First-principles data

According to DFT-r2SCAN, AlYO2S (P4mm) has a lattice parameter a of 3.650 Å and a c-axis lattice parameter of 5.477 Å.
According to DFT-PBEsol, a boron dopant on a zinc site (site 4 of 4) in rhombohedral ordered Mg0.2Zn0.8S0.6Te0.4 (R3m) (25% B) has a theoretical HOMO-LUMO energy gap ΔE_HL of 0.000 eV.
At the SG4 level, S substituting for Se (site 1 of 2) in Tl2Hg3Se4 (C2/c) (1 in 16) (remark: doubtful: it includes the strain energy of another functional's geometry) shows a substitution energy of 0.12 eV.
According to optB88-vdW, Ta2W (P-3m1) has a D(E) averaged from about 0.2 eV below to about 0.2 eV above E_F of 0.984 states/eV per atom and a ⟨v_F⟩ of 4.674 10⁵ m/s.
At the DFT-PBEsol level, O substituting for N (site 5 of 8) in YSc4In3N8 (Pm) (1 in 16) shows a substitution energy of -2.45 eV.
According to DFT-HSE06, Zn substituting for Sn in L12 Pt3Sn (Pm-3m) (25% Zn) has a D(E) averaged from about 0.4 eV below to about 0.4 eV above E_F of 0.412 states/eV per atom.
According to OFR2, a nitrogen atom occupying an oxygen lattice site (N(O)) (site 1 of 3) in Bi2RuCaO8 (P2/m) (sublattice concentration 1/16) (remark: doubtful: it includes the strain energy of another functional's geometry) has a substitution energy of 4.04 eV.
At the DD-RSH-CAM level, neutral interstitial argon (Ar(i)) in MnRaTeO6 (P312) (27 atoms per supercell) shows a theoretical max. energy gap near E_F of 4.678 eV, a theoretical HOMO-LUMO energy gap ΔE_HL of 4.678 eV, a net magnetic moment of the simulation cell (spin only) of 9 Bohr magnetons and a maximum spin magnetic moment on a single atom of 3.020 Bohr magnetons.